DFT results

At the PBEsol ΔSCF on r2SCAN+rVV10 geometries level, a surface Mg atom (bonded to 5 O, and to Br of the adsorbate; 0.1 Å above the adsorbate-free surface's top heavy atom) beside reacted HBr (split into Br (on Mg) and H (on O)) on clean (100) surface of MgO (coverage 0.71 per nm²) (remark: its lab check passed, but had no case like this; its calibration, in a metal, may not carry over; other products may be lower) shows a core-level Mg 2p3/2 binding energy (from the vacuum level of the adsorbate-free surface, calibrated to one measured line) of 53.69 eV.